Computed values

We ran r2SCAN+rVV10 on the (021) surface of Fe5Sn in Cmmm and found that its work function Φ is 4.0 eV. When the (112) tetragonal Cu$_{12}$Al$_{3}$Si surface in P4/mmm is calculated with r2SCAN meta-GGA, the work function Φ is 4.6 eV.